Crystal, Symmetry, System, Method, Remark, Result
a-SiO2 after densification, -, "reaction Si-O + H2 → Si-H + H-O of one molecule with one Si-O bond, at a typical Si–O–Si linkage of 131°, breaking bond 1.63 Å, target Si bonded to 4 O, leaving O to 2 Si", r²SCAN+rVV10, "barely checked against measurements; the glass is a bond-switching model; probably about 0.2 eV too low, to judge by coupled cluster on molecules; a higher saddle may lie on the way", transition state energy ETS (referenced to the free gas and pristine glass) 2.65 eV; E_act with respect to the molecule's most favorable state next to the bond 2.69 eV
gaseous CHF2CF2CH2F, -, "name: 1,1,2,2,3-pentafluoropropane", G0W0@ωB97X-D3(BJ)//ωB97X-D3(BJ), -, "binding energy of occupied level 7, counted from the highest, with levels of like energy grouped 17.0 eV; binding energy of occupied level 8, counted from the highest, with levels of like energy grouped 18.0 eV; binding energy of occupied level 9, counted from the highest, with levels of like energy grouped 18.1 eV; binding energy of occupied level 10, counted from the highest, with levels of like energy grouped 19.1 eV"
the reaction cyclo[CH2CH2CHCHCHCHCHCH]* → cyclo[CH2CHCHCHCHCHCHCH]* + H* on Al/Cu-terminated η2-CuAl(001) (axes b < c < a), -, -, optB88-vdW//rev-vdW-DF2, not checked against measurements, reaction energy at infinite separation of the adsorbed species 0.33 eV
the reaction CH3OH* → CH3O* + H* on Ir(100), -, -, r²SCAN+rVV10//rev-vdW-DF2, not checked against measurements, reaction energy at infinite separation of the adsorbed species -0.60 eV
ordered Hf0.5Zr0.5O2, "Pc, no. 7", "nitrogen-silicon pair (N_O–Si_Hf), polar orthorhombic phase, Hf and Zr in alternate (001) planes, charge +3, on the O site with 2 Hf at 2.04 to 2.13 Å and 1 Zr at 2.17 Å, atom: O with 1 N at 1.47 Å, 1 Hf at 2.12 Å and 1 Zr at 2.35 Å, 1.5 Å from the defect", r²SCAN ΔSCF, such values missed their lab check, O 1s BE shift referenced to the same crystallographic site in the pristine host 2.21 eV; O 1s core-level binding energy shift relative to the average over O sites in the perfect crystal 1.99 eV; initial-state contribution to the O 1s core-level shift relative to the same site in the perfect crystal 2.11 eV; screening contribution to the O 1s binding-energy shift with respect to the corresponding site in the pristine crystal 0.10 eV
gaseous WO2(NEt2)2⁻, -, "doublet, anion of: bis(diethylamido)dioxotungsten", ωB97X-D3(BJ), -, W Hirshfeld charge 0.61 e; Hirshfeld charge per O atom -0.48 e; least positive Hirshfeld charge on one diethylamido ligand -0.34 e; most positive Hirshfeld charge on one diethylamido ligand -0.31 e; Hirshfeld Nα − Nβ for the W atom 0.75; per-atom O Hirshfeld spin population 0.03
single Cs atom on freestanding monolayer 1H-WS2 with an O_S substitutional defect in the upper face, -, adsorbed from above, r²SCAN+rVV10, -, electrons lost by Cs according to Bader charge analysis 0.92 e; nearest-neighbor Cs–O distance 2.77 angstrom; nearest-neighbor Cs–W distance 4.23 angstrom
splitting of surface-bound Al(CH3)2Cl into surface-bound Al(CH3)2 and Cl on the Al/Ni-terminated (110) face of NiAl already carrying 3.2 CH2CHCH2 adsorbates per square nanometer, -, 0.94 nm² surface supercell, harmonic transition-state theory on r²SCAN+rVV10//rev-vdW-DF2, "the same calculation in rev-vdW-DF2 missed its lab check on clean surfaces' barriers; the saddle has no imaginary mode on a rigid slab; may be too fast, as any rise to the separated fragments isn't counted", log10 of the rate constant of the forward reaction in s⁻¹ at 200 °C 6.9; log10 of the rate constant of the forward reaction in s⁻¹ at 300 °C 7.9; log10 of the rate constant of the forward reaction in s⁻¹ at 400 °C 8.6; log10 of the unblocked reaction probability per gas-surface encounter at 300 °C (no blocking by the layer) -0.1
HfSiO4 glass, -, "reaction Hf-O + H2S → Hf-SH + H-O of one molecule with one Hf-O bond, for cleavage of one 2.09 Å bond selected for a low transition-state energy, where the attacked Hf has 6 O neighbors and the departing O has 3 Hf neighbors, with angles of 97° and 151° to the bond at that O", r²SCAN on r²SCAN+rVV10 geometries, not checked against measurements; a learned potential made the glass; the search is unsure in glasses with a metal, energy of the pre-reaction complex relative to the gas-phase molecule and the bare glass -0.66 eV
clean TiN(100), -, "reaction B2H6 → H* + B2H5* (dissociative adsorption), surface cell area 1.16 nm²", transition-state theory on rev-vdW-DF2//r²SCAN+rVV10, r2SCAN+rVV10 missed its lab check on barriers; a lower path may exist, "decadic logarithm of the rate per available site in 1/s, from the gas phase over the barrier, at 1 Torr and 100 °C -13.2; decadic logarithm of the rate per available site in 1/s, from the gas phase over the barrier, at 1 Torr and 200 °C -10.0; decadic logarithm of the rate per available site in 1/s, from the gas phase over the barrier, at 1 Torr and 300 °C -7.8; decadic logarithm of the rate per available site in 1/s, from the gas phase over the barrier, at 1 Torr and 400 °C -6.3; log10 of the surface reaction rate constant in s⁻¹, starting from the adsorbed state, at 100 °C -7.7; log10 of the surface reaction rate constant in s⁻¹, starting from the adsorbed state, at 200 °C -3.3"
Si (silicon), -, "selenium-hydrogen pair (Se_Si–H_i), q = 0, S = 1/2, approximately C_3v symmetry", PBEsol on HSE06 geometries, the cell is far too small for this state, integrated spin density summed over all H sites 0.01 electrons; integrated spin density summed over all Se sites 0.04 electrons; integrated spin density summed over all Si sites 0.96 electrons
clean Ge(100)-p(2×2) with buckled dimers, -, "reacted Ta(NMe2)5 (split into C8H24N4Ta (on Ge) and C2H6N (on Ge)), areal coverage of 0.78 per square nanometer", r²SCAN on r²SCAN+rVV10 geometries, other products may be lower, vacuum-level shift upon adsorption (vs. the adsorbate-free surface) -1.37 eV